Computed values

Formula & Symmetry & Case & Method & Remark & Result \\
\hline
TaW2Mo & Pmmm & neutral W vacancy (next to 4 Ta and 4 W), 32-atom cell & PBEsol & - & DOS within ~0.4 eV of E$_F$ 0.575 states/eV per atom \\
NaCl-type gallium monotelluride & - & Cd$_\text{Ga}$ defect, 1 in 16 & MS-B86bl & doubtful: it includes the strain energy of another functional's geometry & substitutional energy -0.08 eV \\
MgZn3Mo4O16 & C2 & - & HSE06 & - & Zn–neighbour distance averaged over the 6 closest atoms 2.132 Å; Mg–neighbour distance averaged over the 6 closest atoms 2.110 Å \\
CsClF$_2$ & C2/m, monoclinic & (100) surface, 12.5 Å film & TPSS & - & theoretical bandgap 3.99 eV \\
CdZn$_2$HgSTe$_3$ & Amm2, orthorhombic & - & r2SCAN & - & m$_h$* (harmonic average over directions) 0.172 m_e; mixing enthalpy with respect to Amm2 CdHg$_3$STe$_3$ and Amm2 CdZn$_3$STe$_3$ 12.22 meV atom⁻¹ \\
SrMg3Cu8 & P3m1 & Mn substituting for Cu (next to 6 Cu, 3 Mg and 3 Sr), 1 in 24 & r2SCAN & - & lattice constant a 5.044 Å; cell length c 8.424 Å; ⟨d$_{NN}$⟩ (dopant site, 12-fold coordination) 2.840 Å; ΔV$_{atom}$/V$_{atom}$ 1.013 % \\
Sc$_3$GaAl$_2$N$_6$ & Cm, monoclinic & O$_\text{N}$ defect (next to 3 Al and 1 Sc), 5.56% O & r2SCAN & - & lattice constant a 11.29 Å; b-axis lattice constant 3.361 Å; cell length c 7.697 Å; ⟨d$_{NN}$⟩ (dopant site, 4-fold coordination) 2.051 Å; ΔV$_{atom}$/V$_{atom}$ -0.596 % \\
Zr6AlO & R-3 & - & r2SCAN & - & mean atomic volume 19.8 Å^3/atom \\
ZrNi$_2$Si$_2$ & I4/mmm, tetragonal & Cu$_\text{Ni}$ defect, 1 in 10 & r2SCAN & - & lattice constant a 3.749 Å; cell length c 9.693 Å; ⟨d$_{NN}$⟩ (dopant site, 4-fold coordination) 2.303 Å; ΔV$_{atom}$/V$_{atom}$ 0.458 % \\
Ba$_3$Si$_2$GeO$_9$ & R-3m, rhombohedral & - & rigid-ion Morse (force field) & - & c$_{44}$ 46.92 GPa; maximum phonon frequency at Γ (simulation cell) 925.1 cm⁻¹; Poisson's ratio (Voigt–Reuss–Hill average) 0.312; polycrystalline longitudinal sound velocity 5.991 km s⁻¹; v$_t$ (polycrystal) 3.132 km s⁻¹; θ$_D$^el 448.9 K \\
Ca$_2$Pd$_3$Sb$_4$ & I4/mmm, tetragonal & - & r2SCAN & - & lattice constant a 4.514 Å; cell length c 41.59 Å \\
Co$_3$CuAl$_2$ & P3m1, trigonal & - & EAM (force field) & doubtful: it relaxed to a cell whose proportions differ from the given one's by over 8% & mean atomic volume 12.9 Å^3/atom \\
silicon monoarsenide & - & neutral As$_\text{Si}$ defect (site 2 of 3) in a sheet, 36-atom cell, As-rich & LDA & doubtful: it includes the strain energy of another functional's geometry & E$_f$ 1.17 eV \\
SrCu$_2$GeS$_4$ & P3$_2$21, trigonal & neutral H$_\text{i}$ defect, 24-atom cell & PBEsol & doubtful & net magnetic moment of the simulation cell (spin only) 0.150 μ_B; max. atomic spin moment m$_s$ 0.026 μ_B \\
Sc4ZrCu5 & P4/mmm & neutral Sc-on-Zr antisite, 40-atom cell, from the pure elements & MS-B86bl & doubtful: it includes the strain energy of another functional's geometry & E$_f$ -0.30 eV \\
Sr$_2$Rh$_4$BiSb$_3$ & C222, orthorhombic & neutral Vac$_\text{Sr}$ defect, 30-atom cell & HSE06 & - & DOS within ~0.4 eV of E$_F$ 0.557 states/eV per atom \\